DFT results

Calculations on intermetallic CrAu5 (space group Cmmm) with DFT (PBEsol) yield a volume of 16.9 Å³/atom. Calculations on intermetallic WMoRu5Ag (space group Amm2) (biaxially strained by +0.8% in the (001) plane) with r2SCAN meta-GGA (remark: doubtful: the average over energy may be far from the value at the Fermi level itself, and can even change the other way) yield a density of states within about 0.2 eV of the Fermi level of 0.744 states/eV per atom. With HSE06+D3, we obtain for C5N4 (space group R3c) (under an applied pressure of 3 GPa) a mean electron mass of 1.64 m_e. With MS-B86bl, we obtain for intermetallic ZrPt4Au4 (space group I4/mmm) (sheared by +2.25% between the [100] and [001] axes) a calculated band gap of 0.00 eV. With HSE06+D3, we obtain for O2BrF (space group Cc) (at 1 GPa) a calculated smallest direct gap of 4.398 eV. Calculations on Ag2ZnGeS2Se2 (space group Fmm2) with HSE06 hybrid DFT yield a volume of 23.4 Å³/atom. Calculations on intermetallic Ti4MoCo (space group Cmmm) with MACE-MPA-0 (machine-learned potential) yield a bulk modulus of 139 GPa. With DFT (PBEsol), we obtain for the lanthanum nickel cadmium oxide La2NiCdO6 (space group R3) (R3 atomic arrangement with 71% mixed pairs) a calculated band gap of 1.31 eV.